First-principles data

Crystal	Symmetry	System	Functional	Result
trigonal TaWMo2C4	P3m1	(11-20) facet, slab thickness = 7.3 Å	DFT (PBEsol)	E_surf 3.6 J/m^2
MgCu2O3	Pmmn	(010) surface, 4.7 Å film	DFT (r2SCAN)	electron work function 5.8 eV